First-principles data

Compound, Space group, System, Theory, Remark, Result
Au₄SnSb, "R3, rhombohedral", -, PET-MAD-S 1.6 (machine-learned potential), without LO-TO splitting, ω_max(Γ) 160 cm⁻¹
hexagonal close-packed Zr, -, -, DFT-PBE, -, average DOS within approximately ±0.2 eV of the Fermi level 1.018 states/eV per atom; average Fermi velocity 3.306 10⁵ m/s; polarization-averaged intraband plasma energy 3.958 eV; basal-plane Drude plasma energy ħω_p 3.815 eV; Drude plasma energy ħω_p along the c axis 4.230 eV; orientation-averaged ρλ product 13.64 10⁻¹⁶ Ω m²
CuBi, "P6₃/mmc, hexagonal", uniaxial strain ε = +3.6% along [11̄00], PET-MAD-S 1.6 (machine-learned potential), -, average volume per atom 21.4 Å³ per atom
GeSb₂Te₄, "I4̄m2, tetragonal", -, DFT-PBEsol, -, average volume per atom 30.5 Å³ per atom
Tl₄AgAlH₈, "Cmmm, orthorhombic", -, DFT-PBE, -, average volume per atom 18.4 Å³ per atom
MnNi₂Si, "Fm3̄m, cubic", -, optB86b-vdW, -, average volume per atom 11.3 Å³ per atom
Zn₂SnGeO₆, "C2/m, monoclinic", uniaxial strain ε = -1% along [001], PET-MAD-S 1.6 (machine-learned potential), -, average volume per atom 11.2 Å³ per atom
Pb₂ZrTiO₆, "P4/mmm, tetragonal", 12 GPa, DFT-PBE, -, change in cell volume -6.265 %